Computed values

Task: estimate the PBEsol result for the (0001) surface of Ag3In (P6_3/mmc) (9.5 Å film).
Answer: electronic density of states near the Fermi level (within about 0.2 eV) 0.357 states/eV per atom